Computed values

α-cristobalite SiO2(101) with 4.9 OCH3 per nm², reaction BuSH → SBu* + H* (by S-H scission, opening one of the surface's Si-O bonds; BuSH = butanethiol), 1.63 nm² cell, gas at 10 Pa | transition-state theory on ωB97M-V//r²SCAN+rVV10 (remark: r2SCAN+rVV10 missed its lab check on sticking probabilities; the product can fall back, so it assumes a further step that takes 1 s; with estimated vibrations) | log10(net TOF / s⁻¹) at 150 °C, without competing reactions: -28.2 | log10(net TOF / s⁻¹) at 250 °C, without competing reactions: -25.7 | log10(net TOF / s⁻¹) at 350 °C, without competing reactions: -23.9 | log10(net TOF / s⁻¹) at 450 °C, without competing reactions: -22.7
amorphous Al2O3 with 7.2 OH per nm², carrying the product of MoCl5 → MoCl4* + Cl* (with one of the surface's O pulled off it and onto the Mo in the product's settled form, so that the unit has no bond to the surface), reaction MoOCl4* + H2 → MoHCl4(OH)*, 1.11 nm² cell, gas at 10 Pa | transition-state theory on optB88-vdW//r²SCAN+rVV10 (remark: not checked against measurements; one patch of a glass that a learned potential made; the precursor's own reaction is doubtful; the product can fall back, so it assumes a further step that takes 1 s; the slab has a lower form; with estimated vibrations) | log10(net TOF / s⁻¹) at 150 °C, without competing reactions: -23.8 | log10(net TOF / s⁻¹) at 250 °C, without competing reactions: -21.4 | log10(net TOF / s⁻¹) at 350 °C, without competing reactions: -19.8 | log10(net TOF / s⁻¹) at 450 °C, without competing reactions: -18.7
bare Ru(0001) surface, reaction C2H5O* + H2O → EtOH + OH* at a full inhibitor layer of ethanol (bound by EtOH → C2H5O* + ½ H2; 5.7 per nm²), in-plane cell area 1.57 nm², pressure of the gas 10 Pa | transition-state theory on rev-vdW-DF2//r²SCAN+rVV10 (remark: r2SCAN+rVV10 missed its lab check on layers' densities and losses; a barrierless path may exist; includes a rearrangement of the surface; the loss may only thin the layer) | log10(net TOF / s⁻¹) at 150 °C, without competing reactions: 1.7 | log10(net TOF / s⁻¹) at 250 °C, without competing reactions: 2.3 | log10(net TOF / s⁻¹) at 350 °C, without competing reactions: 2.3 | log10(net TOF / s⁻¹) at 450 °C, without competing reactions: 2.1
non-crystalline Si<sub>3</sub>N<sub>4</sub> with 4.3 surface NH<sub>2</sub> and 4.3 surface NH per square nanometer, reaction Ru(tmm)(CO)3 → Ru(tmm)(CO)2* + CO (Ru(tmm)(CO)3 = tricarbonyl(trimethylenemethane)ruthenium) at a full inhibitor layer of benzenethiol (bound by PhSH + NH2* → C6H5S* + NH3; 3.4 per nm²), in-plane cell area 1.16 nm², pressure of the gas 10 Pa | transition-state theory on HSE06-D3(BJ)//r²SCAN+rVV10 (remark: not checked against measurements; a higher saddle may lie on the way; from a constrained structure, not a true saddle; its edge-sharing tetrahedra may be unusually reactive; one patch of a glass that a learned potential made; the slab has a lower form; with estimated vibrations) | log10(net TOF / s⁻¹) at 150 °C, without competing reactions: -31.9 | log10(net TOF / s⁻¹) at 250 °C, without competing reactions: -25.9 | log10(net TOF / s⁻¹) at 350 °C, without competing reactions: -21.7